compound & symmetry & system & functional & remark & mean electron mass [m_e] \\
\hline
C16H4Cl4N4 & P-1 & +1% biaxial strain in the (010) plane & r2SCAN+D3(BJ) & doubtful & 5.60 \\
Ga2S2Te & I41md & +1% uniaxial strain along [100] & r2SCAN & doubtful & 0.44 \\